First-principles data

compound & system & method & remark & result \\
\hline
(Li, In)-codoped w-ZnO with Li on 4.17% and In on 4.17% of cation sites & stress-free, one quasi-random Zn44Li2In2O48 cell, single domain & DFT-LDA & not checked against measurements & piezoelectric tensor element e33 1.39 C/m2; piezoelectric tensor element e31 -0.70 C/m2; piezoelectric tensor element e15 -0.54 C/m2; effective thin-film piezoelectric coefficient e$_{31}$,f -1.44 C/m2 \\
amorphous InGaZnO$_4$ with a low mass density of 5.24 g cm⁻³ & O atom (neighbours Zn at 1.95 Å (which has 4 O), Zn at 1.98 Å (4 O), In at 2.09 Å (5 O), In at 2.24 Å (6 O)), defect-free, quenched sample 6 & r2SCAN meta-GGA & not checked against measurements; a learned potential made the glass & ΔE$_B$(O 1s, initial state) with respect to the pristine-film O average -0.07 eV \\